non-crystalline InGaZnO4 carrying 6.9 OH per nm² of surface, surface Ga atom (bonded to 3 O, and to N of the adsorbate; 1.0 Å below the adsorbate-free surface's top heavy atom) beside the adsorbed product of the step O-Ta(NMe2)4* + H2O → O-Ta(NMe2)3(OH)* + HNMe2 (earlier: Ta(NMe2)5 binds at O-H and loses NMe2 as HNMe2), coverage 0.86 per nm² by r2SCAN ΔSCF on r2SCAN+rVV10 geometries (remark: its lab check passed, but had no case like this; one small patch, and a learned potential made the glass; the surface is metastable, as it has a lower form; the product may have lower forms) => core-level Ga 2p3/2 binding-energy shift (relative to the substrate's own line) 0.21 eV, initial-state part of the Ga 2p3/2 shift (relative to the substrate's own line) 0.03 eV, final-state (screening) part of the Ga 2p3/2 shift (relative to the substrate's own line) 0.18 eV
hydroxyl-terminated beta-Ga2O3 (010) surface carrying 5.8 OH/nm² at terminal sites and 5.8 OH/nm² at bridging sites, Ga atom (in CH3Ga; bonded to C, and to 4 O of the surface) of the adsorbed product of the step O-H* + O-GaMe2* → (O)2GaMe* + CH4 (earlier: GaMe3 binds at O-H and loses Me as CH4), coverage 0.73 per nm² by HSE06 ΔSCF on r2SCAN+rVV10 geometries (remark: not checked against measurements; the product may have lower forms) => core-level Ga 2p3/2 binding-energy shift (relative to Ga bonded to 3 C in gaseous GaMe3) -0.89 eV